First-principles data

Calculations on a nitrogen atom occupying an oxygen lattice site (N_O) in monoclinic HfO2 (P2_1/c) (charge +2, spin 1/2, on the O site with 3 Hf at a mean 2.08 Å, about C1 symmetry, nucleus: O with 1 N at 1.39 Å and 3 Hf at 2.26 to 2.28 Å, 1.39 Å from the atom with the most spin) with PBEsol on HSE06 geometries yield a ¹⁷O hyperfine coupling (A_xx + A_yy + A_zz)/3 of -6.61 MHz, a ¹⁷O anisotropic hfi parameter (A∥ − a)/2 of -22.4 MHz, an oxygen-17 quadrupole coupling constant (QCC) of -10.8 MHz and a ∫(ρ↑ − ρ↓) dV over the atom's Voronoi cell of 0.129 electrons.

With PBEsol on HSE06 geometries, we obtain for Fe on Si's site in α-quartz SiO2 (P3221) (charge +1, spin 3/2, about C2 symmetry, nucleus: O with 2 Si at 1.60 to 1.63 Å, 4.22 Å from the atom with the most spin, mean of 2 alike, the lower in isotropic coupling's size of 2 such) a ¹⁷O hyperfine coupling (A_xx + A_yy + A_zz)/3 of -0.70 MHz, a ¹⁷O anisotropic hfi parameter (A∥ − a)/2 of -0.66 MHz, an oxygen-17 quadrupole coupling constant (QCC) of -4.98 MHz and a ∫(ρ↑ − ρ↓) dV over the atom's Voronoi cell of 0.009 electrons.